Compound, Symmetry, System, Method, Result
LaPd6Si3, #123, -, r2SCAN, formation energy per atom -0.57 eV atom⁻¹
Nb6Mn6BeGe5, #189, "double counting: fixed, bands: r2scan, kelvin: 600", r2SCAN+DMFT at 600 K with a fixed double counting, "proportion of states on the magnetic ions at the poorer edge of the DMFT band gap, defined as 0 if the gap is absent or set by a broad band 0.00 %"